formula, space group, system, method, remark, result
a perfect crystal of fcc Cu, -, "pulled normal to (310) at 0 K with the lateral lattice held and no shear, in its smallest cell, which allows no slip, tension positive", GGA-PBEsol, -, normal stress σn (ε = 0%) -0.2 GPa; normal stress σn (ε = 3%) 6.1 GPa; normal stress σn (ε = 6%) 11.1 GPa; normal stress σn (ε = 9%) 14.9 GPa; normal stress σn (ε = 12%) 17.7 GPa; normal stress σn (ε = 15%) 19.9 GPa
"Si(111), with one H on each top Si atom", -, "etch step (*Si)3SiF + HF(g) + NH3(g) → (*Si)2SiF2 + *SiH + NH3(g) (HF breaking the Si-Si back bond, with NH3 as the proton's relay), 1.15 nm² cell", rev-vdW-DF2//r2SCAN+rVV10, not checked against measurements, "pre-reaction coadsorption energy of both molecules, negative when bound -0.92 eV; energy change of reaction, separated reactants to products after desorption -0.51 eV; ΔE_rxn (separated reactants → adsorbed products, before desorption) -0.72 eV; reaction energy of the product desorption step 0.22 eV"
gas-phase dissociation Ru(allyl)Cl(CO)⁺ → Ru(allyl)Cl + CO⁺, -, -, ωB97M-V//ωB97X-D3(BJ), not checked against measurements, dissociation energy at 0 K 7.77 eV
monoclinic Bi5Cu4S10, #12, r2SCAN-optimized geometry with lattice parameters b < c < a, LAK + Boltzmann transport with a constant relaxation time, the same calculation in r2SCAN missed its lab check on Hall coefficients for a constant mean free path; a component's sign depends on the scattering that is assumed; so anisotropic that a polycrystal's value can lie far from the mean, direction-averaged ordinary low-field Hall coefficient RH at 295 K (negative for electrons) 4.55 ×10⁻¹⁰ m³/C
3C-SiC, F-43m, "Nb on C's site, charge +1, Nb relaxed off the site, no free-carrier scattering", PBEsol (partly with r2SCAN force constants) + T-matrix and Boltzmann transport, "the same calculation in r2SCAN missed its lab check on dopants that give free carriers; the defect's scattering is probably a little low; may not be converged in the phonon mesh; from a small supercell, whose images affect the defect strongly", "κ_lat(300 K) at a defect concentration of 1×10¹⁷ cm⁻³ 477 W m⁻¹ K⁻¹; κph (T = 300 K, n_def = 1 × 10¹⁸ cm⁻³) 441 W m⁻¹ K⁻¹; 300 K lattice thermal conductivity at a defect density of 1E19 cm-3 319 W m⁻¹ K⁻¹; phononic thermal conductivity at 300 K with 1 × 10²⁰ defects per cubic centimeter 147 W m⁻¹ K⁻¹"
"amorphous multicomponent oxide with In, Ga and Zn cations in a mole ratio of 4:1:1", -, "In atom (with a share of the trapped electrons; neighbours O at 2.15, 2.16, 2.30, 2.37 and 2.48 Å; nearest metal In at 2.82 Å; 2.36 Å from the defect) at interstitial H (charge -1; as a hydroxyl; nearest metals In at 2.4 Å, Zn at 2.5 Å, In at 2.5 Å, In at 2.8 Å and In at 2.9 Å)", r2SCAN meta-GGA, "not checked against measurements; a learned potential made the glass; metals trap two of the electrons, and in HSE06 such forms are almost never as stable as charge +1; includes a lasting rearrangement of the glass; without the cell's charged background, about 0.2 eV higher per unit of positive charge; with the core hole its sign may differ", "In 1s binding energy shift without final-state effects, relative to the In average in the defect-free film 0.40 eV; ΔEB(In 1s, initial state) with respect to the same site in the defect-free cell -0.14 eV"
monoclinic hafnium oxide, -, "palladium at the hafnium position (PdHf), N↑ − N↓ equivalent to 0 μB at q = -2 and 1 μB at q = -3", r2SCAN meta-GGA, this method missed its lab check, ε(3-/2-) − Ev 3.65 eV; Ec − ε(3-/2-) 0.93 eV
"gaseous 1,2,4-triazole", -, "N atom (bonded to 2 C), free molecule", r2SCAN+rVV10, -, shortest N–C bond length 1.32 Å; N-C bond length (max) 1.36 Å
"Al(CH3)3 + Si2H6 → Al(SiH3)(CH3)2 + SiH3CH3 (silylation, gas phase)", -, -, transition-state theory with Eckart tunneling on ωB97M-V//ωB97X-D3(BJ), not checked against measurements, log10 of the high-pressure-limit rate constant (cm³ molecule⁻¹ s⁻¹) at 100 °C -33.7; log10 of the high-pressure-limit rate constant (cm³ molecule⁻¹ s⁻¹) at 200 °C -29.7; log10 of the high-pressure-limit rate constant (cm³ molecule⁻¹ s⁻¹) at 300 °C -27.1; log10 of the high-pressure-limit rate constant (cm³ molecule⁻¹ s⁻¹) at 400 °C -25.2
InGaZnO4 (amorphous), -, "In atom (bonded to 6 O at 2.02 to 2.38 Å), quenched structure 6, no defects", r2SCAN meta-GGA, "such values missed their lab check, which had only other elements; a learned potential made the glass", indium-115 quadrupolar coupling C_Q -310 MHz; η (EFG) 0.68
Al on Ta's site in a stack of amorphous HfO2 between TaN(001) electrodes, -, "topmost electrode plane facing the oxide at interface 1, 5 N + 1 O ligands, Ns = 8.0×10¹³ cm⁻²", GGA-PBEsol, one site in one model; not checked against measurements, formation energy at the electrode's Fermi level (against fcc Al and bcc Ta) 0.06 eV
gaseous Zn(NH2)2⁻, -, "doublet, anion of: diamidozinc", ωB97X-D3(BJ), the ion is at best metastable, distance between the central Zn atom and a coordinating N atom 1.922 Å; θ(N–Zn–N) 132 degrees
lone chromium atom on a free-standing one-layer GaS membrane with one missing S atom in the top face, -, -, r2SCAN+rVV10, "not checked against measurements; a trap on the path costs more to leave; from below, a trap on the path costs more to leave", "top-to-bottom penetration barrier (Eb) from the as-landed adsorbed state 2.54 eV; Eb(bottom→top) through the sheet, referenced to the landing site 1.72 eV"
amorphous Al2O3 with 7.2 OH per nm², -, "reaction O-H* + PH3 → O-PH2* + H2, 1.11 nm² cell", r2SCAN+rVV10, this method missed its lab check on barriers; one patch of a glass that a learned potential made; other bonds change too; the slab has a lower form, ETS relative to the separated reactants 1.89 eV
amorphous phase of SiO2, -, "reaction Si-O + HF → Si-F + H-O of one molecule with one Si-O bond, one typical bond, r = 1.62 Å, θ(Si–O–Si) = 128°, nearest neighbors of attacked Si: 4 O, of leaving O: 2 Si", r2SCAN+rVV10, a learned potential made the glass, calculated gamma-point energy gap of the simulation cell before exposure to the molecule 6.22 eV; calculated zone-centre energy gap of the cell before the neighbouring molecule reacts 6.22 eV; calculated Γ-point band gap of the cell at the transition state 6.20 eV; calculated zone-centre energy gap of the cell at the product geometry 6.19 eV
beta-gallium oxide, #12, "interstitial iron atom (Fe(i)), 1 × 10^20 defects per cm^3, each with charge +1 and 3 unpaired electrons, no scattering by free carriers, mean over crystal directions", HSE06 (partly with r2SCAN force constants) + T-matrix and Boltzmann transport, "the same calculation in r2SCAN missed its lab check on dopants that give free carriers; the defect's scattering is probably a little low; leaves out scattering by the defect's spin or reorientation; probably a little high, from the phonon mesh; rough, as an atom is too loosely held to be harmonic", phonon thermal conductivity degradation (T = 300 K) 24 %; excess thermal resistivity at 300 K 19 m K/kW
aqueous cleavage of the Si-O bond of Si(CH=CH2)(OH)2-OSiH3 (a cluster model of a low-k film or a silane's monolayer) by water, -, "in neat water with 3 additional explicit waters, associative route", ωB97M-V/C-PCM//B3LYP-D4, "this method missed its lab check; in ωB97M-V/SMD it lies below a neighboring minimum, so is no barrier from that side", ΔG(separated reactants → TS1) for Si-O formation with 2 H transfers at 25 °C 105.0 kJ/mol; G(TS2) − G(separated reactants) for Si–O bond breaking with H transfer at 25 °C 99.9 kJ/mol
amorphous Si3N4 with 4.3 F and 4.3 NH per nm², -, "band of the Si-F stretch of F bonded to Si (mixed with the Si-N stretch of NH bonded to two Si; motion of the slab's own bonds; the higher in wavenumber of 2 such; 2 modes per cell), computational cell 1.2 nm² in area", r2SCAN+rVV10, "such values missed their lab check in r2SCAN+rVV10; one small patch, and a learned potential made the glass", harmonic vibrational frequency (intensity-weighted average) 935 cm^-1; harmonic frequency with H replaced by D 904 cm^-1
cubic NbC (niobium carbide), #225, "vacancy-mediated migration of ruthenium, substitutional on the Nb site, paired with a Nb vacancy, chemical potentials limited by the elemental phases or spontaneous vacancy formation, competing compounds neglected", r2SCAN meta-GGA, this method missed its lab check; diffusion in real samples may be far faster, diffusion activation energy at the equilibrium vacancy concentration under Nb-rich conditions 7.14 eV; diffusion activation energy at the equilibrium vacancy concentration under C-rich conditions 7.08 eV
gaseous NbCl2, -, name: niobium dichloride, ωB97M-V//ωB97X-D3(BJ), -, ground-state 2S + 1 value 4
F in place of one Mo atom in the top plane of the Mo(110) surface, -, F relaxes off the site, BEEF-vdW on rescaled rev-vdW-DF2 geometries, "the same calculation in rev-vdW-DF2 missed its lab check on pure metals; metastable, as the impurity lies lower away from the site", formation energy of substitutional F on the Mo site relative to HF(g) − 1/2 H2(g) and Mo(s) -0.20 eV; segregation energy E_seg with respect to the same type of site at a depth of 4.4 Å (negative if this site is favoured) -4.03 eV
GaAs (gallium arsenide), -, "interstitial titanium atom (Ti(i)), ground-state configuration in each charge state", HSE06 hybrid DFT, -, "one third of the trace of the isotropic elastic dipole tensor, Tr(P)/3, in the +1 charge state with the Fermi energy at the valence-band edge (positive if the defect expands the lattice) 5.6 eV"
t-phase (P42/nmc) HfO2 with Y and Gd dopants on 3.12% and 3.12% of the cation sites and compensating vacancies on 1.56% of the O sublattice, -, "fully relaxed, single Hf30YGdO63 SQS", r2SCAN+rVV10, -, average volume per cation 33.16 Å³
AlN (aluminum nitride), -, "boron at the aluminum position (BAl), N↑ − N↓ equivalent to 1 μB at q = +1 and 0 μB at q = 0", DD-r2SCAN, -, "generalized coordinate change ΔQ, charge states +1/0 3.11 amu^½ Å; largest atom displacement on changing charge state, +1/0 0.51 Å"
a-InGaO (In:Ga = 3:1), -, "Ga atom (bonded to 5 O; 2.27 Å from the defect) at interstitial H (charge -1; as H on metal; nearest metals In at 1.7 Å, Ga at 2.3 Å, In at 3.0 Å, Ga at 3.2 Å and Ga at 3.2 Å)", r2SCAN meta-GGA, such values missed their lab check; a learned potential made the glass; the structure isn't a minimum in HSE06; usually not the lowest form at this charge; includes a lasting rearrangement of the glass, quadrupole interaction constant C_Q of the ⁷¹Ga nucleus -10.9 MHz; η (EFG) 0.58
the reaction 3/2 [RhCl(CO)2]2(g) + 11/4 Si2H6(g) → Rh3Si4(s) + 3/2 SiCl2(g) + 6 CO(g) + 33/4 H2(g), -, -, CCSD(T) with measured sublimation enthalpies and rev-vdW-DF2's formation energy of the solid, -, heat of reaction at 298 K (ΔH) -3.88 eV
the gas-phase reaction SiCl4(OH2) → SiCl4 + H2O, -, -, PBE0-D3(BJ), a ligand is only loosely held, interatomic distance from silicon to the oxygen atom of the leaving ligand in the reactant 3.610 Å; sum of Wiberg-Mayer bond orders to the leaving ligand 0.00; atoms-in-molecules (AIM) charge on the leaving ligand in the reactant 0.00 e; non-ZPE-corrected dissociation energy to fragments in their unrelaxed geometries 9 kJ/mol
perovskite SrHfO3 with 1 substitutional Ca_Hf and 1 V_O in 8 formula units, -, "most stable configuration found, fully relaxed, P1 symmetry, pseudocubic a ≤ b ≤ c", DFT-LDA, "not checked against measurements; the cell is polar, so this may be a frozen ferroelectric's response; includes local shifts around the defects", formal-charge ionic polarization 4.7 μC/cm2
gas-phase reaction Hf(CH3)2Cp2 → Hf(cyclo[CCHCHCHCH])(CH3)Cp + CH4, -, -, optB88-vdW//PBE0-D3(BJ), the same calculation in ωB97M-V missed its lab check on main-group barriers, ΔH‡ at 298 K for one step 227.8 kJ/mol
Zr vacancy on Si-terminated C49 ZrSi2(130), -, "ideal bulk truncation, energetically most favorable termination", RPBE, the same calculation in r2SCAN missed its lab check on pure metals' adatoms; its lowest form is Si vacancy plus Zr vacancy plus Si adatom; a lower path may exist; a lower form of the defect may exist; this ideal face wouldn't be stable in equilibrium, "barrier height for migration along the [001] direction 2.45 eV; activation energy for diffusion along [001] (formation + migration), stoichiometric crystal at 300 °C 2.77 eV; diffusion barrier along [001] measured from the lowest-energy metastable state on the pathway 2.34 eV"
the reaction C6H6* → cyclo[CCHCHCHCHCH]* + H* on Ru(0001), -, -, optB88-vdW//rev-vdW-DF2, not checked against measurements, energy of reaction with all species adsorbed separately 0.35 eV
MgO (magnesium oxide), -, "copper at the magnesium position (CuMg), defect charge of -1", r2SCAN meta-GGA, -, diagonal element of the isotropic on-site force-constant matrix of Cu 3.9 eV/Å²